Simulation summary

Task: estimate the r²SCAN result for LiScO2 [I-42d].
Answer: volume 12.3 Å³ per atom

Q: What does GGA-PBEsol give for Y6AlGaSe4 [No. 12]?
A: The volume is 23.8 Å³ per atom.

Q: What does HSE give for MgZr2Rh [No. 99] (at p = 4.5 GPa)?
A: The volume is 18.7 Å³ per atom.

Q: What does PET-OMat-S+D3(BJ) (machine-learned potential) give for AuGaTe2 [No. 122]?
A: The volume is 29.9 Å³ per atom.

Q: What does B3LYP give for NaSbTe2 [P4mm]?
A: The volume is 35.1 Å³ per atom.

Task: estimate the GGA-PBEsol result for K2Na2SeTe [P4mm].
Answer: volume 31.1 Å³ per atom

Task: estimate the rev-vdW-DF2 result for CsCaIrH6 [No. 216].
Answer: volume 14.5 Å³ per atom

Q: What does HSE give for Sr4Te3 [No. 166] (+1% axial strain in the [11-20] direction)?
A: The volume is 41.4 Å³ per atom.

Task: estimate the SevenNet-0 (machine-learned potential) result for LaY4Ag [No. 123].
Answer: volume 30.7 Å³ per atom

Task: estimate the HSE result for ZnHg4S4Te [I-4].
Answer: volume 26.2 Å³ per atom

Task: estimate the r²SCAN result for K2BaS2 [No. 139].
Answer: volume 29.9 Å³ per atom

Task: estimate the r²SCAN result for ZrTiVN3 [Imm2].
Answer: volume 10.2 Å³ per atom

Task: estimate the SevenNet-0 (machine-learned potential) result for AuCd-type NbPt (+0.8% axial strain in the [001] direction).
Answer: volume 16.7 Å³ per atom

Task: estimate the HSE result for Ta3W2 [No. 166].
Answer: volume 17.0 Å³ per atom

Task: estimate the GGA-PBEsol result for Zn5AuCu2 [No. 139].
Answer: volume 13.5 Å³ per atom

Task: estimate the r²SCAN result for CaCoCu2 [No. 160].
Answer: volume 18.3 Å³ per atom

Q: What does TM give for In2Ge2Te7 [No. 227]?
A: The volume is 30.7 Å³ per atom.

Q: What does GGA-PBEsol give for FeNi7 [Fm-3m]?
A: The volume is 10.5 Å³ per atom.

Task: estimate the vdW-DF3-opt2 result for B1 indium(II) selenide.
Answer: volume 25.2 Å³ per atom

Q: What does r²SCAN give for Rh3Al5 [No. 99]?
A: The volume is 14.6 Å³ per atom.

Q: What does PET-OMat-S (machine-learned potential) give for RuGa2 [Fddd] (at 3 GPa)?
A: The volume is 14.2 Å³ per atom.

Q: What does PET-OMat-S (machine-learned potential) give for Ir4Ga3Ge [P4/mmm]?
A: The volume is 14.5 Å³ per atom.

Task: estimate the MACE-MPA-0 (machine-learned potential) result for TiAgGa2 [No. 123].
Answer: volume 16.2 Å³ per atom

Task: estimate the r²SCAN+rVV10 result for AlBN2 [Pm] (+1.5% biaxial strain in the (100) plane).
Answer: volume 9.6 Å³ per atom